Simulation summary

monolayer PtSe2 stacked on monolayer CdPSe3 by r2SCAN+rVV10 with HSE06 band edges (remark: this method failed a lab check: barrier for holes) => valence band lineup (CdPSe3 measured from PtSe2) -0.425 eV
monolayer MgBr2 stacked on monolayer GaGeTe by r2SCAN+rVV10 with HSE06 band edges (remark: this method failed a lab check: barrier for holes) => valence band lineup (GaGeTe measured from MgBr2) 2.78 eV
Fd-3m CoAl2O4 (100)/Fd-3m Si (100), fit 2 by r2SCAN+rVV10 with HSE06 band edges => valence band lineup (CoAl2O4 measured from Si) -2.47 eV, conduction band lineup (CoAl2O4 measured from Si) 1.50 eV
P63/mmc Tb (10-10) on an I4/mmm Ba2ZrO4 (001) substrate by r2SCAN+rVV10 with HSE06 band edges (remark: this method failed a lab check: a barrier's change between two metals on one substrate; 4f levels left out) => Schottky barrier height for electrons 0.261 eV, Schottky barrier height for holes 4.35 eV
Fd-3m Mg2GeO4 (111)/I41/amd TbPO4 (110) interface by r2SCAN+rVV10 => interface separation energy 2.35 J/m^2, minimum distance across the interface d_min 1.99 Å, interfacial dipole energy 1.08 eV
P4/nmm CuMnAs (001) on a R-3m CdCN2 (01-12) substrate by r2SCAN+rVV10 with HSE06 band edges (remark: this method failed a lab check: a barrier's change between two metals on one substrate) => Schottky barrier height for electrons 1.95 eV, Schottky barrier height for holes 1.65 eV
La0.5Bi0.5Sc0.5Y0.5O3/SrHfO3 heterojunction, strained to SrHfO3 (001) by a dielectric-dependent hybrid+SOC (remark: this method failed a lab check: barrier for electrons) => conduction band lineup (SrHfO3 measured from La0.5Bi0.5Sc0.5Y0.5O3) 1.39 eV
R-3m Sb2Te2Se(0001) on Cmcm KCuO2(010) by r2SCAN+rVV10 with HSE06 band edges => valence band lineup (Sb2Te2Se measured from KCuO2) 0.806 eV, conduction band lineup (Sb2Te2Se measured from KCuO2) -1.93 eV
Ir (111) on a rock salt-type NaF (001) substrate by r2SCAN+rVV10 with HSE06 band edges => Schottky barrier height for electrons 5.06 eV
P42/nmc ZrO2 (101)/P-3m1 SrZn2P2 (0001) by r2SCAN+rVV10 with HSE06 band edges => valence band lineup (ZrO2 measured from SrZn2P2) -3.91 eV, conduction band lineup (ZrO2 measured from SrZn2P2) 0.340 eV
ZrSeS on ZrSe2 by r2SCAN+rVV10 with HSE06 band edges (remark: this method failed a lab check: barrier for holes) => valence band lineup (ZrSe2 measured from ZrSeS) 0.253 eV
F-43m InAs (110)/P63/mmc MoTe2 (0001) by r2SCAN+rVV10 with HSE06 band edges => valence band lineup (InAs measured from MoTe2) 0.106 eV, conduction band lineup (InAs measured from MoTe2) -0.812 eV
P42/mnm IrO2 (100)/F-43m CdSe (110) interface by r2SCAN+rVV10 => minimum distance across the interface d_min 2.18 Å, interfacial dipole energy 1.08 eV
Zn (0001)/ML MoSi2N4 junction by r2SCAN+rVV10 with HSE06 band edges (remark: this method failed a lab check: a barrier's change between two contacts, against spectra) => Schottky barrier height for electrons 0.340 eV, Schottky barrier height for holes 2.04 eV
P212121 BeO2H2 (011)/Fd-3m Si (100) interface by r2SCAN+rVV10 => minimum distance across the interface d_min 1.74 Å, interfacial dipole energy -1.51 eV
R32 Ni3Se2 (11-20) on a R-3m ScAlCO (01-12) substrate, fit 2 by r2SCAN+rVV10 with HSE06 band edges (remark: this method failed a lab check: a barrier's change between two metals on one substrate) => Schottky barrier height for electrons 0.966 eV, Schottky barrier height for holes 0.203 eV
R-3 YI3 (0001)/I41/a CaZnF4 (112) by r2SCAN+rVV10 with HSE06 band edges => valence band lineup (YI3 measured from CaZnF4) 3.08 eV, conduction band lineup (YI3 measured from CaZnF4) -1.36 eV
F-43m CdSe (110)/Fm-3m HfO2 (110), fit 2 by r2SCAN+rVV10 with HSE06 band edges => valence band lineup (CdSe measured from HfO2) 1.93 eV, conduction band lineup (CdSe measured from HfO2) -2.11 eV
Er2Ni2Al (#71) by DFT-r2SCAN => G 41 GPa, Young's modulus (Y) 110 GPa
R-3m MgB9N (0001)/F-43m CdTe (111)B by r2SCAN+rVV10 with HSE06 band edges => valence band lineup (MgB9N measured from CdTe) 0.0812 eV, conduction band lineup (MgB9N measured from CdTe) 1.14 eV
Ia-3 Lu2O3 (110)/Pnma GdAlO3 (100) by r2SCAN+rVV10 with HSE06 band edges (remark: 4f levels left out) => valence band lineup (Lu2O3 measured from GdAlO3) 0.563 eV, conduction band lineup (Lu2O3 measured from GdAlO3) -0.557 eV
F-43m BeTe (100)/Fm-3m YN (100) by r2SCAN+rVV10 with HSE06 band edges => valence band lineup (BeTe measured from YN) 0.968 eV, conduction band lineup (BeTe measured from YN) 2.29 eV
P42/nmc HfO2(001) on R-3m BaGeF6(10-10) by r2SCAN+rVV10 with HSE06 band edges => valence band lineup (HfO2 measured from BaGeF6) 2.84 eV, conduction band lineup (HfO2 measured from BaGeF6) 0.586 eV
Fm-3m SrO (100)/P63/mmc GaS (0001) by r2SCAN+rVV10 with HSE06 band edges => valence band lineup (SrO measured from GaS) 0.874 eV, conduction band lineup (SrO measured from GaS) 3.37 eV
I4/mmm In (101)/P63/mmc Cr2AlC (0001) interface by r2SCAN+rVV10 => interface separation energy 3.06 J/m^2, minimum distance across the interface d_min 2.58 Å, Φ(In) − Φ(Cr2AlC) -0.741 eV
R-3m Sb2Te3 (0001)/Pmn21 Cu3PSe4 (010) by r2SCAN+rVV10 with HSE06 band edges => valence band lineup (Sb2Te3 measured from Cu3PSe4) 0.448 eV, conduction band lineup (Sb2Te3 measured from Cu3PSe4) -0.412 eV
C2/c Ta2O5 (100)/I-42d AgAlS2 (103) interface by r2SCAN+rVV10 => interface separation energy 1.30 J/m^2, minimum distance across the interface d_min 1.76 Å, interfacial dipole energy -1.44 eV
Fm-3m Pd(111) on C2/c SrSiO3(10-1) by r2SCAN+rVV10 => minimum distance across the interface d_min 2.13 Å, interfacial dipole energy 1.08 eV
P-6m2 NbN (10-12)/I4/mmm Ba3In2O6 (001) interface, fit 2 by r2SCAN+rVV10 (remark: this method failed a lab check: work of separation) => interface separation energy 2.02 J/m^2
R-3m GeSb2Te4 (0001)/Pnma GeSe (001) interface by r2SCAN+rVV10 => interface separation energy 0.259 J/m^2, minimum distance across the interface d_min 3.20 Å, interfacial dipole energy -0.0742 eV
P-3m1 Ag2F (10-10)/P213 RhSi (100) interface by r2SCAN+rVV10 => interface separation energy 1.66 J/m^2, minimum distance across the interface d_min 1.66 Å, Φ(Ag2F) − Φ(RhSi) 0.469 eV
Fm-3m AgCl (100)/Pm-3m SrTiO3 (100) interface by r2SCAN+rVV10 => interface separation energy 1.09 J/m^2, minimum distance across the interface d_min 2.57 Å, interfacial dipole energy 0.294 eV